Al6PAs5 in C222 by r2SCAN+D3(BJ)-ATM -> E_f -0.63 eV/atom
ordered Cd₀.₅Hg₀.₅Te in R3m, #160 by DFT-r2SCAN (remark: without LO-TO splitting) -> highest optical phonon frequency at Γ 139 1/cm
KNdSe₂ in R3̄m, #166 by HISS -> theoretical bandgap energy 2.98 eV
Zr₄CN in I4̄m2, #119 by OFR2 (remark: doubtful: it includes the strain energy of another functional's geometry) -> E_f -1.05 eV/atom